Computed values

Q: What does ωB97X-D3(BJ) give for the first-order saddle point on the gas-phase protolysis pathway from HfI4 + H2O2 to Hf(OOH)I3 + HI (singlet path)?
A: The H···I separation in the nascent bond is 1.72 Å and the MBO(H···I) for the bond being formed is 0.73.

Q: What does HSE give for a Nb_Ga center in luzonite Ga3AlAs4 (P-43m, #215) (an ordered alloy) (remark: less sure for a partly filled d or f shell)?
A: The (0/1+) defect level above the top of the valence band is 0.41 eV and the (0/1+) defect level below the bottom of the conduction band is 1.26 eV.

Task: estimate the r²SCAN+rVV10//rev-vdW-DF2 result for WF6(g) + 6 SiH(CH3)3(g) → W(s) + 6 SiF(CH3)3(g) + 3 H2(g) (remark: this method missed its lab check, putting depositions too far uphill).
Answer: ZPE-uncorrected reaction energy (electronic energies only) -5.90 eV, reaction free energy at 200 °C with each gas at 1 bar -7.09 eV, reaction free energy at 300 °C with each gas at 1 bar -7.31 eV and reaction free energy at 400 °C with each gas at 1 bar -7.55 eV

Q: What does HSE give for a F_i center in GaAlSb2 (P-4m2, #115) (an ordered alloy) (remark: a charge may not be stable; a lower state may be missing; spin-orbit coupling matters here, and is left out; this method missed its lab check)?
A: The (1−/1+) defect level above the top of the valence band is 0.09 eV and the (1−/1+) defect level below the bottom of the conduction band is 1.00 eV.

Q: What does GGA-PBEsol give for the band of the skeletal bend at CH bonded to two C and Ru (mixed with the antisymmetric Ru-C stretch of CH bonded to two C and Ru; one mode per cell) at the reacting site after the step N-H* + Ru(EtCp)(dmpd) → N-Ru(EtCp)* + Hdmpd (dmpd = 2,4-dimethylpentadienyl) on (0001)-oriented β-Si3N4 with 6.0 NH2 and 6.0 NH surface species per nm² (1.5 nm² cell) (remark: not checked against measurements; the product may have lower forms; rough, from few k-points)?
A: The IR band intensity per simulation cell (sum over both field directions parallel to the surface) is 7.2 km/mol.

Q: What does r²SCAN+rVV10//rev-vdW-DF2 give for the reaction CH2CH(CH2)O* + O* → CH2CH(CH)O* + OH* on Pt(111) (remark: not checked against measurements)?
A: The reaction energy with each species adsorbed separately is 0.60 eV.

Task: estimate the HISS result for O vacancy with added H near the amorphous La2O3/amorphous SiO2 interface (0.3 Å into the amorphous SiO2 from interface 1) (remark: one site in one model; a metastable level in HSE06; the same calculation in HSE06 missed its lab check).
Answer: Fermi level above the amorphous La2O3 VBM at which charge states +1 and 0 have equal formation energy 4.98 eV

Task: estimate the PBEsol on HSE06 geometries result for a Rh_Hf center in monoclinic hafnium(IV) oxide (P21/c, #14) (charge +1, spin 1, about C1 symmetry, nucleus: O with 1 Rh at 1.84 Å and 2 Hf at 2.31 to 2.33 Å, 1.84 Å from the atom with the most spin).
Answer: ¹⁷O isotropic hyperfine coupling constant -7.50 MHz, axial component of the ¹⁷O hyperfine tensor, (A∥ − A_iso)/2 -16.0 MHz and spin density integrated over the atom's Voronoi cell 0.413 electrons

Q: What does r²SCAN on HSE06 geometries give for a N_O-N_O pair in A-type lanthanum sesquioxide (charge +1, spin 1/2, on the O site with 6 La at a mean 2.73 Å and the O site with 4 La at a mean 2.39 Å, about Cs symmetry, nucleus: La with 6 O at 2.33 to 2.73 Å and 1 N at 2.91 Å, 2.91 Å from the atom with the most spin, mean of 2 alike) (remark: this charge is never the stable one; the isotropic part lacks core polarization)?
A: The ¹³⁹La isotropic hyperfine coupling constant is -1.07 MHz and the anisotropic HF constant b of ¹³⁹La (defined by A∥ = a + 2b) is 2.66 MHz.

Task: estimate the rev-vdW-DF2 with HSE06 band edges result for a Ca_Al center in InAl3As4 (P-43m, #215) (an ordered alloy, with the pure elements as reservoirs) (remark: not converged with the cell's size; not checked against measurements).
Answer: formation energy ΔEf with the Fermi level at the center of the bandgap 0.28 eV and ground-state defect charge for EF − EV = Eg/2 -1 e

Task: estimate the r²SCAN molecular dynamics result for one impact of a neutral 25 eV F atom on bare Si(100), with buckled dimers (p(2×2)) (incident along the normal, aimed at a point 0.1 Å from the highest Si atom, on a line that passes 0.10 Å from Si at the top and 1.82 Å from Si 1.4 Å below the top, slab at 0 K, depths below the host's highest atom, negative above it) (remark: the pseudopotentials make the closest collision's repulsion too low; one trajectory, not a mean).
Answer: shortest projectile–atom distance in the 39.8 fs snapshot 3.38 Å

Task: estimate the ωB97M-V with measured sublimation enthalpies and rev-vdW-DF2's formation energy of the solid result for the reaction ScCp3(g) + 1/2 Si3H8(g) → ScSi(s) + 1/2 cyclo[CH(SiH3)CHCHCHCH](g) + 5/2 CpH(g) (remark: this method missed its lab check).
Answer: change in enthalpy on reaction, ΔH, at 298 K 1.27 eV

Q: What does HSE give for a C_Ge-P_Ge pair in germanium (Ge) (net spin 1 μB at charge 0 and 0 μB at charge -1) (remark: the pair isn't bound at some charges; such barriers missed their lab check, and real ones can be far lower)?
A: The Marcus activation energy for electron capture by the defect in charge state 0 is 0.01 eV and the non-radiative hole-capture barrier by Marcus theory, starting from charge state -1 is 0.38 eV.

Task: estimate the optB88-vdW//rev-vdW-DF2 result for CH2OH(ads) on Mo(110) with an initial EtCp coverage of 2.3 per nm² (1.75 nm² cell) (remark: the same calculation in rev-vdW-DF2 missed its lab check on clean surfaces).
Answer: ΔEf (vs. CH4(g), H2O(g), H2(g)) 0.80 eV

Task: estimate the transition-state theory on PBEsol result for a single Cu adatom at a close-packed step of Pd(100) (remark: the same calculation in r2SCAN+rVV10 missed its lab check on barriers).
Answer: terrace site-to-site jump frequency per path at 25 °C 0.40 s⁻¹, terrace site-to-site jump frequency per path at 100 °C 160 s⁻¹, terrace site-to-site jump frequency per path at 250 °C 150000 s⁻¹ and terrace site-to-site jump frequency per path at 400 °C 6.8e+06 s⁻¹

Q: What does r²SCAN+rVV10 give for hexafluorobutadiene adsorbed on bare θ-TaN(0001), ending in Ta (coverage 1.12 per nm², reacted: split into C4F3 (on Ta) and 3 × F (on Ta), 3 C-F bonds opened) (remark: this method missed its lab check; the surface is metastable, as it has a lower form; other products may be lower)?
A: The energy change on reactive adsorption of the gas-phase molecule (negative if exothermic) is -14.48 eV.

Q: What does r²SCAN give for a Te_O center in monoclinic zirconium(IV) oxide (charge +2, on the O site with 3 Zr at 2.05 to 2.16 Å)?
A: The net Bader charge of one oxygen atom located 4.6 Å from the centre of the defect is -1.33 e.

Task: estimate the GGA-PBEsol result for Sn substituting for Al at the (112)[1-10] symmetric tilt grain boundary in θ-CuAl2 (one solute atom per 0.83 nm²) (remark: not checked against measurements; the fracture surfaces are metastable).
Answer: ΔW_sep per solute atom (Rice-Wang), as-cleaved solute site, negative for embrittlement -0.54 eV

Q: What does HSE06-D3(BJ)//r²SCAN+rVV10 give for the reaction O-H* + O-InCl2* → (O)2InCl* + HCl (later ligand exchange; following O-H* + InCl3 → O-InCl2* + HCl; the grafted In is bonded to one O and one OH of the surface) on amorphous SiO2 with 4.1 OH per nm² (1.45 nm² cell) (remark: one patch of a glass that a learned potential made)?
A: The calculated pre-reaction bandgap of the thin slab with surface states included is 6.11 eV, the E_HOMO (slab, vs. vacuum, before reaction) is -8.98 eV and the slab LUMO energy relative to vacuum before the reaction step is -2.87 eV.

Q: What does RPBE//rev-vdW-DF2 give for the reaction SiH3CH3* → CH3* + SiH3* on Si-terminated NbSi2(10-12) precovered with 7.8 CH3 per nm² (1.53 nm² cell) (remark: the surface itself rearranges; the layer rearranges into a higher form than its reference, and a lower one may exist; the barrier may be far too high, as the path may not begin at the reactant's lowest pose; may include a further rebuilding of the surface; only an estimate, as no saddle converged)?
A: The ETS − E(separately adsorbed products) is 1.19 eV.

Q: What does PBE0-D3(BJ) on r²SCAN+rVV10 geometries give for the reaction Si-CH3 + H2S → Si-SH + CH4 of one molecule with one Si-CH3 bond in methylated silica glass (SiCOH) with three Si atoms per methyl group (simulation cell Si30C10O55H30) (mean over 3 typical bonds) (remark: the same calculation in r2SCAN+rVV10 missed its lab check on reaction energies; the glass is a bond-switching model)?
A: The E_products − E_reactants (free molecule and empty glass as reactants, byproduct removed to the gas phase) is -0.62 eV.

Task: estimate the r²SCAN result for oxygen interstitial defect in amorphous In-Ga-Zn oxide of metal composition In:Ga:Zn = 5:1:6 (at a site where it rests at charge 0 as a peroxide ion, with O bonded to In at 2.17 Å, Zn at 2.21 Å, In at 2.55 Å, and O bonded to In at 2.13 Å, In at 2.38 Å, In at 2.41 Å) (remark: a learned potential made the glass; not checked against measurements, and a related check on crystals missed; a single hole may be bound too weakly; one site in one model; a lower form of another sort isn't counted).
Answer: (2−/1−) defect level below the bottom of the conduction band 0.95 eV and (2−/1−) defect level above the top of the valence band 0.02 eV

Q: What does r²SCAN-D4/SMD//B3LYP-D4 give for the aqueous Sc(OH)2(H2O)-OSc(OH)2(H2O) + H3PO4 reaction (Sc–O cleavage, Sc2O3 cluster model) (3 further explicit waters, etchant at 1 mol/L, a path on which the metal first binds the new group) (remark: this method missed its lab check; the change with temperature is unreliable; the metal has fewer neighbors than in many solids, so may react far more easily than its film; the metal may hold too few waters; ωB97M-V's barriers on metals are below measured ones; forms with a further bridge, which can be much lower, were left out)?
A: The log10 of the per-bond transition state theory rate in s⁻¹ at 80 °C in 1 M etchant is 6.4 and the log10 of the per-bond transition state theory rate in s⁻¹ at 160 °C in 1 M etchant is 7.7.

Q: What does G0W0@ωB97X-D3(BJ)//ωB97X-D3(BJ) give for gaseous IrCp(py) (name: (cyclopentadienyl)(pyridine)iridium) (remark: not checked against measurements)?
A: The ionization energy of occupied level 13, counted from the highest, degenerate levels grouped is 15.1 eV, the ionization energy of occupied level 14, counted from the highest, degenerate levels grouped is 16.2 eV, the ionization energy of occupied level 15, counted from the highest, degenerate levels grouped is 17.3 eV, the ionization energy of occupied level 16, counted from the highest, degenerate levels grouped is 18.0 eV, the ionization energy of occupied level 17, counted from the highest, degenerate levels grouped is 18.3 eV and the ionization energy of occupied level 18, counted from the highest, degenerate levels grouped is 19.4 eV.